First-principles data

Within GGA-PBE, ordered Ga0.5ScAl0.5BN3 in Cm, monoclinic (-1% uniaxial strain along [100]) is found to have a ΔE vs. the undeformed cell of 0.592 meV atom⁻¹ and a uniaxial stress (tension positive) of -1.725 GPa.

GeSi2 in P3m1 (-1% uniaxial strain along [0001]) was studied in GGA-PBE, where its ΔE vs. the undeformed cell equals 1.117 meV atom⁻¹ and its uniaxial stress (tension positive) equals -1.636 GPa.